Calculated properties

According to LDA, Dy-doped m-HfO₂ (P21/c), 6.25 cat% Dy, with 1.56% compensating O vacancies (stress-free, one quasi-random Hf30Dy2O63 cell) (remark: not checked against measurements) has a mean optical permittivity of 4.90.
At the ωB97M-V/SMD//B3LYP-D4 level, Ge-Si bond breaking by HF(aq) in SiGe modeled as a GeH₂(OH)-SiH₃ cluster (3 further explicit waters, etchant at 1 mol/L, direct path with no adduct) (remark: this method missed its lab check; ωB97M-V's barriers for Ge and SiGe are far above those from measured etch rates) shows a gas-phase electronic part of the Gibbs energy barrier at 25 °C of 169.7 kJ/mol, a continuum solvation part of the Gibbs energy barrier at 25 °C of -50.8 kJ/mol, a zero-point part of the Gibbs energy barrier at 25 °C of -11.3 kJ/mol, a thermal enthalpy part of the Gibbs energy barrier at 25 °C of 3.2 kJ/mol and an entropic (-TΔS) part of the Gibbs energy barrier at 25 °C of 39.5 kJ/mol.
At the r²SCAN-D4//ωB97X-D3(BJ) level, the EI fragmentation SiF(OH) + e⁻ → [OH]⁺ + SiF + 2e⁻ (gas phase) (remark: not checked against measurements) shows a thermochemical threshold energy at 0 K of 18.35 eV.
According to DD-PBE0 on HSE06 geometries, carbon incorporated on the nitrogen sublattice (C_{N}) in AlN (charge +1, spin 1, about C1 symmetry, nucleus: Al with 3 N at 1.85 Å and 1 C at 2.15 Å, 2.15 Å from the atom with the most spin) (remark: the isotropic part lacks core polarization) has an isotropic ²⁷Al hyperfine coupling a of -12.0 MHz and an axial ²⁷Al hyperfine coupling b (A∥ = a + 2b) of 7.61 MHz.
According to r²SCAN, HfO₂ (P2₁/c) (baddeleyite structure, axes a < b < c, β = 100°, in tension along [101], other stresses relaxed) has a Young's modulus (at small strain) of 270 GPa.
At the r²SCAN+rVV10//rev-vdW-DF2 level, ScI(ads) → Sc(ads) + I(ads) on mixed Al/Sc-terminated Al₃Sc(111) (remark: the same calculation in rev-vdW-DF2 missed its lab check; no saddle was found on the path) shows an energy of the proposed path's top above the adsorbed reactant of 1.00 eV.
At the HSE06 on r²SCAN geometries level, an O atom (bonded to 1 In, 1 Ga and 2 Zn; to 2 In and 2 Zn without the defect; 3.16 Å from the defect) at an O vacancy holding one H (charge -1; as H on metal; the missing O was bonded to 1 In and 2 Zn; nearest metals Zn at 1.9 Å, Zn at 2.3 Å, Zn at 2.9 Å, In at 2.9 Å and Zn at 3.3 Å) in amorphous multicomponent oxide with In, Ga and Zn cations in a mole ratio of 1:1:2 (remark: such values missed their lab check; a learned potential made the glass; it may ionize in a larger cell; metals trap two of the electrons, and in HSE06 such forms are almost never as stable as charge +1; includes a lasting rearrangement of the glass) shows a quadrupole coupling C_Q of ¹⁷O of 3.12 MHz.
At the r²SCAN level, tetragonal (P42/nmc) Hf0.5Zr0.5O2 with In on 12.5% of the cation sites and Ta on 12.5% of the cation sites (stress-free, one quasi-random Hf12Zr12In4Ta4O64 cell) (remark: the same calculation in r2SCAN+rVV10 missed its lab check) shows an energy relative to the polar Pca21 phase of 35.5 meV per formula unit.
At the PBE0-D3(BJ) level, the gas-phase reaction YI3 → YI2 + I shows a Y-I distance to the leaving ligand in the reactant of 2.796 Å, a total Wiberg-Mayer bond order to the leaving ligand of 1.05, a relaxed force constant of the bond that breaks of 139 N/m, a Bader charge on the leaving ligand in the reactant of -0.66 e and an electronic dissociation energy to unrelaxed fragments of 403 kJ/mol.
At the r²SCAN level, Zr₅CSb₃ (P6₃/mcm) (r2SCAN structure) shows a product ρλ of resistivity and mean free path (constant mean free path, along a) of 34.2 ×10⁻¹⁶ Ω m², a product ρλ of resistivity and mean free path (constant mean free path, along c) of 17.2 ×10⁻¹⁶ Ω m² and a product ρλ of resistivity and mean free path (constant mean free path, from the conductivity's mean over directions) of 25.7 ×10⁻¹⁶ Ω m².
At the ωB97M-V//ωB97X-D3(BJ) level, gaseous CBrI2 (name: bromodiiodomethyl radical) shows an adiabatic ionization energy of 7.60 eV.
At the r²SCAN + T-matrix and Boltzmann transport level, tantalum incorporated on the boron sublattice (Ta_{B}) in cubic BP (charge +2, Ta relaxed off the site, no free-carrier scattering) (remark: this method missed its lab check on dopants that give free carriers) shows a lattice thermal conductivity at 300 K (1e17 defects/cm³) of 462 W/(m K), a lattice thermal conductivity at 300 K (1e18 defects/cm³) of 411 W/(m K), a lattice thermal conductivity at 300 K (1e19 defects/cm³) of 270 W/(m K) and a lattice thermal conductivity at 300 K (1e20 defects/cm³) of 97.2 W/(m K).
According to PBEsol, rutile TiO2 with 2 Nd for Ti and 1 O vacancy in 16 formula units (lowest arrangement found, stress-free, space group P1) (remark: not checked against measurements; the rutile cell is partly reconstructed; the rutile cell can't hold a distortion that may lower it) has a lowest zone-center optical phonon (47-atom cell, no LO-TO splitting) of 50 cm-1 and a highest zone-center optical phonon (47-atom cell, no LO-TO splitting) of 834 cm-1.
According to HSE06 on r²SCAN+rVV10 geometries, layered hexagonal (held flat) GaN with Er on 41.7% of the cation sites (stress-free, one quasi-random Ga28Er20N48 cell) (remark: this method missed its lab check; 4f levels left out) has a calculated band gap (counting any defect levels) of 2.24 eV.
At the PBEsol level, an SnS-type monolayer of SnSe (at +2% biaxial strain, in a form with no polar shift, on the polar form's lattice) (remark: not checked against measurements) shows an energy relative to the polar form of 6.57 meV per 4-atom cell.
According to r²SCAN ΔSCF on r²SCAN+rVV10 geometries, an N atom (in C4H12N, which has no bond to the surface; bonded to 3 H and C; donating 2 H bonds to O) of reacted BuNH2 (turned into C4H12N (with H from the slab, with no bond to the surface)) on (111) surface of TiN with a full oxygen overlayer where the next nitrogen layer would lie and hydrogen on every third oxygen atom (coverage 1.08 per nm²) (remark: not checked against measurements; an idealized termination; other products may be lower; the hole is probably overscreened in this small cell; a charge-transfer final state, so the main line may lie higher) has a core-level N 1s binding-energy shift (relative to N bonded to 2 H and C in gaseous BuNH2, after adding the adsorbate-free surface's work function) of 1.10 eV and a final-state (screening) part of the N 1s shift (relative to N bonded to 2 H and C in gaseous BuNH2, after adding the adsorbate-free surface's work function) of -2.11 eV.
According to optB88-vdW//rev-vdW-DF2, the reaction CHCHCHC* → CHCHC* + CH* on Ru(0001) precovered with 11.8 O per nm² (1.02 nm² cell) (remark: not checked against measurements; the layer rearranges into a higher form than its reference, and a lower one may exist) has a reaction energy (each species adsorbed separately) of 0.20 eV.
At the r²SCAN level, an In atom (bonded to 6 O; 3.03 Å from the defect) at interstitial H (charge -1; as a hydroxyl; nearest metals Zn at 2.4 Å, Ga at 2.9 Å, In at 2.9 Å, In at 2.9 Å and In at 3.0 Å) in amorphous multicomponent oxide with In, Ga and Zn cations in a mole ratio of 2:1:1 (remark: such values missed their lab check, which had only other elements; a learned potential made the glass; it may ionize in a larger cell; metals trap two of the electrons, and in HSE06 such forms are almost never as stable as charge +1) shows a quadrupole coupling C_Q of ¹¹⁵In of 199 MHz and a field-gradient asymmetry η of 0.02.
At the HSE06 level, amorphous Ga-Zn-O (Ga:Zn = 1:5) containing one interstitial O₂ molecule (remark: a learned potential made the glass; not checked against measurements, and a related check on crystals missed) shows a standard deviation over sites beside voids of the effective correlation energy U of 0.26 eV.
At the HSE06 ΔSCF level, an O atom (bonded to 2 Si at 1.64 to 1.65 Å with an angle of 127°; 6.1 Å into the amorphous SiO2 from the interface) in a stack of nitrided SiO2 on Si0.75Ge0.25(110) strained to Si (remark: atoms' shifts narrowly missed their lab check; one small model of the interface) shows a core-level O 1s binding-energy shift (relative to the mean line inside the amorphous SiO2) of 0.05 eV.
At the LAK on r²SCAN geometries level, an O atom (bonded to 1 In and 2 Ga; to 2 In and 2 Ga without the defect; 3.35 Å from the defect) at interstitial H (charge +1; as a hydroxyl; nearest metals In at 2.7 Å, In at 2.7 Å, Ga at 2.8 Å, In at 2.8 Å and In at 2.9 Å) in a-InGaO (In:Ga = 1:1) (remark: such values missed their lab check; a learned potential made the glass; includes a lasting rearrangement of the glass) shows a quadrupole coupling C_Q of ¹⁷O of 3.79 MHz.
According to CCSD(T)//ωB97X-D3(BJ), the reaction ScOF(g) + e⁻ → ScF⁺(g) + O(g) + 2e⁻ (remark: not checked against measurements; a large triples correction) has a thermochemical threshold energy at 0 K of 13.43 eV.
According to scalar-relativistic Hartree-Fock, the isolated neutral Mg–K diatomic system (lowest electronic state found, relative to the separate atoms) (remark: not checked against measurements) has an interaction energy (2.6 Å apart) of 1.478 eV, an interaction energy (2.8 Å apart) of 0.971 eV, an interaction energy (3 Å apart) of 0.620 eV, an interaction energy (3.25 Å apart) of 0.342 eV and an interaction energy (3.5 Å apart) of 0.183 eV.
At the PBEsol level, Ni2 cluster on freestanding monolayer MoS₂ with one in 16 top S atoms missing (lowest form found, unreacted with the surface) (remark: the same calculation in r2SCAN+rVV10 missed its lab check; a cluster changed between flat and heaped in this method) shows an energy per atom relative to the bulk metal of 0.98 eV and a binding energy per atom against free atoms (positive if bound) of 4.48 eV.